DFT results

| crystal | case | theory | remark | result |
|---|---|---|---|---|
| aqueous-phase silicon–germanium bond oxidation of SiH₂(GeH₃)-GeH₃ (a model cluster for SiGe) with H₂O₂ as the oxidizing agent and H₃O⁺ present | 3 extra explicit H2O, preassociated etchant at 1 mol/L, concerted oxidation | ωB97M-V/C-PCM//B3LYP-D4 | this method missed its lab check; the change with temperature is unreliable; ωB97M-V's barriers for Ge and SiGe are far above those from measured etch rates | log10 of the Eyring rate per bond in s⁻¹ (80 °C, 1 mol/L of preassociated etchant) -8.9 |
| aqueous cleavage of the Hf-O bond of Hf(OH)3-OAl(OH)2(H2O) (a cluster model of doped or mixed HfO2) by OH⁻ | 3 more waters included explicitly, 1 mol dm⁻³ etchant, proceeds by hydrolysis | ωB97M-V/C-PCM//B3LYP-D4 | this method missed its lab check; the change with temperature is unreliable; the metal has fewer neighbors than in many solids, so may react far more easily than its film; the metal may hold too few waters; ωB97M-V's barriers on metals are below measured ones; forms with a further bridge, which can be much lower, were left out | log10 of the Eyring rate per bond in s⁻¹ (80 °C, 1 mol/L of etchant) 5.1 |
| the aqueous cleavage of the Si-Si bond of SiH(GeH3)2-SiH3 (a cluster model of SiGe) by OH⁻ | 3 further explicit waters, etchant at 1 mol/L, associative path | PBE0-D3(BJ)/SMD//B3LYP-D4 | this method missed its lab check; the change with temperature is unreliable | log10 of the Eyring rate per bond in s⁻¹ (80 °C, 1 mol/L of etchant) 1.3 |
| breaking of the Sc-O bond in a cluster model of Sc₂O₃, Sc(OH)F(H₂O)-OSc(OH)₂(H₂O), by HF with H₃O⁺ participation in the aqueous phase | via initial addition of the incoming ligand to the metal, 1 M etchant as a preformed complex, 3 added explicit waters | LC-ωPBE-D3(BJ)/SMD//B3LYP-D4 | this method missed its lab check; the change with temperature is unreliable; the metal has fewer neighbors than in many solids, so may react far more easily than its film; the metal may hold too few waters; ωB97M-V's barriers on metals are below measured ones; forms with a further bridge, which can be much lower, were left out | log10 of the Eyring rate per bond in s⁻¹ (80 °C, 1 mol/L of preassociated etchant) 5.8 |
| the aqueous cleavage of the Si-Si bond of SiH2(OH)-SiH2F (a cluster model of silicon) by water | 3 further explicit waters, in pure water, associative path | LC-ωPBE-D3(BJ)/SMD//B3LYP-D4 | this method missed its lab check; the change with temperature is unreliable | log10 of the Eyring rate per bond in s⁻¹ (80 °C, in pure water) -5.8; log10 of the Eyring rate per bond in s⁻¹ (160 °C, in pure water) -4.0 |
| aqueous cleavage of the Si-F bond of Si(OH)3-F by water (helped by NH4⁺) | 3 additional explicit H₂O, etchant at 1 mol L⁻¹, associative reaction path | LC-ωPBE-D3(BJ)/SMD//B3LYP-D4 | this method missed its lab check; the change with temperature is unreliable | log10 of the Eyring rate per bond in s⁻¹ (80 °C, 1 mol/L of etchant) 0.1 |
| aqueous cleavage of the Si-C bond of Si(OH)3-CH=CH2 (a cluster model of a low-k film, as made or after a plasma) by HF | 3 additional explicit H₂O, etchant at 1 mol L⁻¹, associative reaction path | r²SCAN-D4/SMD//B3LYP-D4 | this method missed its lab check; the change with temperature is unreliable | log10 of the Eyring rate per bond in s⁻¹ (80 °C, 1 mol/L of etchant) -5.3 |
| Si–N bond cleavage by HF₂⁻ at SiF₂-NH in the SiF₂NH(SiH₂NH)₂ ring (silicon nitride cluster model) in aqueous solution | 3 additional explicit H₂O, etchant at 1 mol L⁻¹, associative reaction path | ωB97M-V/C-PCM//B3LYP-D4 | this method missed its lab check; the change with temperature is unreliable; ωB97M-V's Si-N barriers are far below those from measured etch rates | log10 of the Eyring rate per bond in s⁻¹ (80 °C, 1 mol/L of etchant) 2.0 |